Computed values

formula, symmetry, functional, remark, energy of mixing from SiC and SiGe in the F-43m structure [meV/atom]
Si₄GeC₃, P4̄3m, DFT-PBEsol, -, 396.8
Si2GeC, P-4m2, DFT-PBE, doubtful: the cell and its end members may not have kept one structure, 428.8